bare Cu(111), reaction Zr(NMe2)4 → C8H23N4Zr* + H* (by C-H scission; Zr(NMe2)4 = tetrakis(dimethylamido)zirconium) at a full inhibitor layer of acetic acid (bound by AcOH → C2H3O2* + ½ H2; 6.7 per nm²), 1.48 nm² cell
functional: r²SCAN+rVV10
remark: an unconfirmed saddle; the inhibitors move aside, over an unknown barrier
TS bond length of the reacting C–H pair: 1.51 Å
TS bond length of the reacting H–Cu pair: 1.90 Å
TS bond length of the reacting C–Cu pair: 3.27 Å

clean W(110) surface, reaction Hf(NMe2)4 → C8H23HfN4* + H* (by C-H scission; Hf(NMe2)4 = tetrakis(dimethylamido)hafnium) at a full inhibitor layer of isopropanol (bound by iPrOH → C3H7O* + ½ H2; 4.0 per nm²), lateral cell area: 1.48 nm²
functional: r²SCAN+rVV10
TS bond length of the reacting C–H pair: 1.59 Å
TS bond length of the reacting H–W pair: 1.89 Å
TS bond length of the reacting C–W pair: 2.38 Å

clean Ru(0001) surface, reaction Ta(NMe2)5 → C10H29N5Ta* + H* (by C-H scission; Ta(NMe2)5 = pentakis(dimethylamido)tantalum) at a full inhibitor layer of bis(dimethylamino)dimethylsilane (bound by SiMe2(NMe2)2 → SiC6H17N2* + ½ H2; 1.9 per nm²), less one molecule per cell,, lateral cell area: 1.57 nm²
functional: r²SCAN+rVV10
TS bond length of the reacting C–H pair: 1.58 Å
TS bond length of the reacting H–Ru pair: 1.71 Å
TS bond length of the reacting C–Ru pair: 2.38 Å

bare Mo(110), reaction Ru(EtCp)2 → C14H17Ru* + H* (by C-H scission; Ru(EtCp)2 = bis(ethylcyclopentadienyl)ruthenium) at a full inhibitor layer of acetylacetone (enol) (bound by Hacac → C5H7O2* + ½ H2; 3.3 per nm²), 1.54 nm² cell
functional: r²SCAN+rVV10
TS bond length of the reacting C–H pair: 1.68 Å
TS bond length of the reacting H–Mo pair: 1.79 Å
TS bond length of the reacting C–Mo pair: 3.08 Å